DFT results

Crystal  Case  Functional  Remark  in-plane IR intensity per cell (x + y) [km/mol]
α-cristobalite SiO2(101) with 4.9 single silanols per nm²  band of the rock of CH3 bonded to Si (the highest in wavenumber of 3 such; 3 modes per cell) at the reacting site before the step O-SiMe3* + InMe3 → O-InMe2* + SiMe4 (earlier: SiMe3(NMe2) binds at O-H and loses NMe2 as HNMe2), 1.6 nm² cell  GGA-PBEsol  not checked against measurements; rough, from few k-points  370